Computed values

## splitting of surface-bound HI into hydrogen and iodine adatoms on the (111) face of iridium already carrying 7.8 CO per square nanometer, 1.03 nm² cell
RPBE//rev-vdW-DF2 results
remark: the layer rearranges into a higher form than its reference, and a lower one may exist; an adsorbed state may be short-lived; the saddle is mainly another motion than the bond's breaking; the reactant is unbound in this method, so this means little
intrinsic activation energy of the surface step, from the adsorbed reactant: 0.15 eV